First-principles data

When an In atom (bonded to 6 O; 3.97 Å from the defect) at an O vacancy holding two H (charge 0; as two H on metals; the missing O was bonded to 4 In; nearest metals In at 2.0 Å, In at 2.2 Å, In at 2.3 Å, In at 2.6 Å and In at 3.7 Å) in In2O3 with an amorphous structure is calculated with HSE06 on r2SCAN geometries (remark: such values missed their lab check, which had only other elements; a learned potential made the glass), the C_Q(¹¹⁵In) is -123 MHz.
When the reaction of water with SiF3–CH2SiH3 (model compound for SiC or SiCO) that cleaves the Si–C linkage in aqueous solution (model with 3 extra explicit waters, reacting associatively in pure water) is calculated with r2SCAN-D4/SMD//B3LYP-D4 (remark: this method missed its lab check), the effective activation Gibbs energy at 25 °C (maximum rise above the lowest preceding minimum, reactants included) is 131.9 kJ mol⁻¹ and the log10 of the Eyring rate constant per bond (s⁻¹) in pure water at 25 °C is -10.3.
When a polar o-phase (Pca21) HfO2 (001) film with 6 layers of metal ions and vacuum on both sides (polar direction c, strained -1.5% along both in-plane directions, no surface passivation, sides designated by the polarization of the bulk-truncated slab) is calculated with r2SCAN+rVV10 (remark: not checked against measurements), the in-plane stress along the 4.94 Å cell edge in the bulk crystal at the same strain (tensile positive) is -7.86 GPa, the σ_yy of the identically strained bulk (in-plane y ⊥ 4.94 Å lattice vector, tensile > 0) is -8.32 GPa and the absolute value of the bulk shear stress τ_xy at the film's strain (x along the 4.94 Å lattice vector, z along the film normal) is 0.03 GPa.
When Ru substituting for one Mo atom at a depth of 0.6 Å in Si-terminated Mo3Si(110) is calculated with rev-vdW-DF2 (remark: this method missed its lab check on pure metals), the ΔE_sub (Ru from Ru(s), Mo to Mo(s)) is 0.13 eV and the energy of the impurity at this site relative to the same kind of site 4.1 Å deep (negative means more stable here) is -0.34 eV.
We ran RPBE on rescaled r2SCAN geometries on an isolated 0.27 nm thick (11-20) slab of ruthenium metal (space group No. 194) (2 atomic layers thick, [0001] transport direction, T = 300 K) (remark: not checked against measurements; functionals differ widely on its moments) and found that its ballistic Landauer conductance per unit width at μ − E_F = -0.2 eV is 3.87 G₀/nm, its ballistic Landauer conductance per unit width at μ − E_F = -0.1 eV is 3.67 G₀/nm, its ballistic Landauer conductance per unit width at μ − E_F = +0.1 eV is 3.47 G₀/nm and its ballistic Landauer conductance per unit width at μ − E_F = +0.2 eV is 3.47 G₀/nm.
We ran HISS on a stack of SiO2 on Si3N4 (model 2) (interface (1)) (remark: one small model of the interface; the same calculation in HSE06 missed its lab check) and found that its valence band maximum of amorphous Si3N4 relative to that of amorphous SiO2 is 2.96 eV and its E_CBM(a-SiO2) − E_CBM(a-Si3N4) is 0.31 eV.
When the reaction Ru(EtCp)(NC4H4) → C11H12NRu* + H* (by C-H scission; Ru(EtCp)(NC4H4) = (ethylcyclopentadienyl)(pyrrolyl)ruthenium) on clean (110) facet of Mo (simulation cell cross-section 1.12 nm²) is calculated with RPBE//r2SCAN+rVV10 (remark: r2SCAN+rVV10 missed its lab check on barriers; the adsorbed molecule has a nearly broken bond), the E_a from the adsorbed state is 0.54 eV.
When gaseous RuH2(PF3)4 (name: dihydridotetrakis(trifluorophosphine)ruthenium) is calculated with ωB97M-V//ωB97X-D3(BJ), the P 3p contribution to the orbital occupied by the extra electron at the optimized anion geometry is 53 %, the F 2p contribution to the orbital occupied by the extra electron at the optimized anion geometry is 23 %, the P 3s contribution to the orbital occupied by the extra electron at the optimized anion geometry is 11 %, the Ru 4d contribution to the orbital occupied by the extra electron at the optimized anion geometry is 8 %, the proportion of the additional electron's orbital in the relaxed negative ion not described by the free atoms' occupied shells is 5 % and the r_rms of the extra electron's orbital in the relaxed anion is 1.9 angstrom.
When the reaction SiH3* → SiH2* + H* (decomposition of an adsorbed fragment; the group's H moves to a surface C atom that is two bonds from its site) at two neighbouring top atoms (C-SiH3 and bare C) on otherwise H-covered 4H-SiC(000-1) (0.98 nm² cell) is calculated with HSE06-D3(BJ)//r2SCAN+rVV10 (remark: r2SCAN+rVV10 missed its lab check on barriers), the activation barrier is 0.66 eV and the ΔE‡_rev is 1.19 eV.
We ran r2SCAN+rVV10 on polar o-ZrO2 co-doped on the cation sublattice with Lu (12.5%) and Nb (12.5%) (unstressed, one Zr24Lu4Nb4O64 special quasi-random structure, single-domain, long axis labelled 1, positive 3 along the polarization relative to the fluorite parent phase) (remark: not checked against measurements) and found that its piezoelectric charge constant d33 is -2.8 pm/V, its piezoelectric charge constant d31 is -4.5 pm/V, its piezoelectric charge constant d32 is -3.1 pm/V, its piezoelectric charge constant d15 is -3.8 pm/V, its piezoelectric charge constant d24 is 9.7 pm/V and its thin-film piezoelectric coefficient d33,f along c, substrate-clamped is -5.02 pm/V.
When Ca and Zr co-doped wurtzite AlN (4.17% and 4.17% of cation sites, respectively) (stress-free, single Al44Ca2Zr2N48 special quasirandom structure, lowest-barrier path found without constraints for polarization reversal in 48 formula units) is calculated with DFT-LDA (remark: not checked against measurements), the transition-state energy for polarization switching, relative to the initial polar state is 83.0 meV per formula unit.
When Zn-doped, O-deficient tetragonal Hf0.5Zr0.5O2 (P42/nmc) with Zn on 3.12% of cation sites and compensating vacancies on 1.56% of O sites (epitaxially strained to the (111) plane of the polar phase at -2% biaxial strain, in its own lowest-energy orientation, single Zr16Hf15ZnO63 SQS) is calculated with r2SCAN+rVV10 (remark: the tetragonal cell is distorted, and is tetragonal only on average), the ⟨Z*⟩ of Zn is 2.33 e, the ⟨Z*⟩ of Hf is 5.18 e, the ⟨Z*⟩ of Zr is 5.30 e and the ⟨Z*⟩ of O is -2.62 e.
We ran PBE0-D3(BJ)//ωB97X-D3(BJ) on the gas-phase dissociative electron attachment e⁻ + InH2(SMe) → InH(SMe)⁻ + H (remark: not checked against measurements) and found that its minimum energy thermochemically required for the reaction at 0 K is 1.00 eV.
We ran r2SCAN meta-GGA on a Zn atom (bonded to 5 O; 3.80 Å from the defect) at an O vacancy (charge 0; the missing O was bonded to 2 In, 1 Ga and 1 Zn; nearest metals Zn at 1.5 Å, Ga at 1.6 Å, In at 2.3 Å, In at 2.6 Å and Zn at 3.8 Å) in low-density non-crystalline InGaZnO4 (mass density 5.53 g/cm³) (remark: such values missed their lab check; a learned potential made the glass; the sign means little, as η is near 1) and found that its ⁶⁷Zn quadrupolar coupling constant C_Q is -14.0 MHz and its asymmetry parameter η of the electric field gradient tensor is 0.94.
When the band of the antisymmetric C-H stretch of CH3 bonded to N (the higher in wavenumber of 2 such; 2 modes per cell) at the reacting site after the step O-H* + Hf(NEtMe)4 → O-Hf(NEtMe)3* + HNEtMe on fully passivated Si(100)-2×1 with one OH on each dimer atom along one side of the row and one H on each along the other (supercell cross-section 1.2 nm²) is calculated with r2SCAN+rVV10 (remark: not checked against measurements; this method's intensities are noisy on Si and Ge, and weak ones by twofold or more; the product may have lower forms), the I_IR per cell (E ⊥ surface) is 24 km/mol.
We ran r2SCAN-D4//ωB97X-D3(BJ) on the gas-phase dissociative ionization e⁻ + Co(EtCp)H → CoH + EtCp⁺ + 2 e⁻ (remark: not checked against measurements; a ground state's spin is unsure) and found that its minimum energy thermochemically required for the reaction at 0 K is 10.95 eV.
We ran r2SCAN meta-GGA on polar orthorhombic HfO2 (Pca2₁) with N on 6.25% of anion sites, charge-compensated by vacancies on 3.12% of O sites (zero stress, Hf32O58N4 supercell, homogeneous polarization switching via the tetragonal phase) (remark: not checked against measurements; the tetragonal structure is distorted) and found that its transition-state energy for polarization switching, relative to the initial polar state is 34.3 meV per formula unit, its end-point energy difference of the switching path (final minus initial) at fixed dopant arrangement is 8.4 meV per formula unit and its half of the polarisation reversal 2P_s along the c-axis is 40.7 μC cm⁻².
We ran r2SCAN-D4/SMD//B3LYP-D4 with no outer waters on [In(H2O)6]³⁺ + CH3S⁻ ⇌ [In(CH3S)(H2O)5]²⁺ + H2O in water (ligand, in any protonation state: methanethiolate) (remark: the same calculation in ωB97M-V/SMD missed its lab check; the method's mean absolute error on like measurements is 8.8 log units) and found that its log K for binding at 25 °C is 26.3.
When polar orthorhombic (Pca21) ZrO2 with La on 6.25% of the cation sites and compensating vacancies on 1.56% of the O sites, with the dopants filling adjacent cation planes in turn, normal to the polar phase's b axis (stress-free, Zr30La2O63 cell, uniform polarization reversal with oxygen crossing the cation planes, through Pbcm) is calculated with DFT-LDA (remark: not checked against measurements), the transition-state energy for polarization switching, relative to the initial polar state is 132.3 meV per formula unit, the end-point energy difference of the switching path (final minus initial) at fixed dopant arrangement is -0.2 meV per formula unit and the half of the polarisation reversal 2P_s along the c-axis is 66.1 μC cm⁻².
When a freestanding Hf0.5Zr0.5O2 membrane with (100) faces and 8 cation layers, derived from the centrosymmetric Pbcn polymorph (clean slab, Hf and Zr on alternating planes, indexed to a 4.9 × 5.7 × 5.2 Å bulk cell) is calculated with one-shot HSE06 on r2SCAN+rVV10 orbitals and geometries (remark: not checked against measurements; the k-mesh can miss a band edge), the E_vac − E_VBM averaged over both surfaces is 8.34 eV, the electron affinity referenced to the mean vacuum level of the two surfaces is 2.68 eV and the theoretical energy gap (counting any surface states) is 5.66 eV.
We ran DFT-LDA on vacancy-compensated Mg-doped Pca2₁ HfO2, Mg on 3.12% of cation sites and vacancies on 1.56% of O sites (epitaxially strained to the (111) plane of the polar phase at +1% biaxial strain, in its own lowest-energy orientation, single Hf31MgO63 SQS) (remark: not checked against measurements) and found that its relative energy (polar Pca2_1 film = 0) is 0.0 meV per formula unit.
We ran r2SCAN with semicore states on an O atom (bonded to 3 In and 1 Zn at 1.92 to 2.56 Å) in a-InGaZnO (In:Ga:Zn = 2:1:1) (quenched, defect-free, sample ID 2) (remark: such values missed their lab check; a learned potential made the glass) and found that its ¹⁷O quadrupole coupling constant (C_Q) is 3.76 MHz.
When the reaction Br* + H* → HBr(g) (recombinative desorption) at the two atoms of one dimer (Si-Br and Ge-H) on otherwise hydrogen-covered silicon (001)-(2×1) surface (periodic surface cell, 2.36 nm²) is calculated with r2SCAN+rVV10 (remark: this method missed its lab check on barriers; no saddle was found), the activation barrier is 2.77 eV.
When the band of the O-H stretch of hydrogen-bonded OH bonded to two Al and Hf (2 modes per cell) at the reacting site before the step O-HfCl3* + H2O → O-HfCl2(OH)* + HCl (earlier: HfCl4 binds at O-H and loses Cl as HCl) on hydroxylated α-Al2O3(0001) surface with 15.3 bridging OH groups per nm² (supercell cross-section 1.4 nm²) is calculated with rev-vdW-DF2 (remark: not checked against measurements), the I_IR per cell (E ⊥ surface) is 14 km/mol.